We ran DFT (r2SCAN) on Na₃HfRuO₆ in R3̄c, #167 and found that its max. atomic moment is 1.53 μ_B, its magnetisation μ0M is 0.00 T and its energy gain of the FM state over the most stable alternative spin configuration is -26 meV per magnetic atom.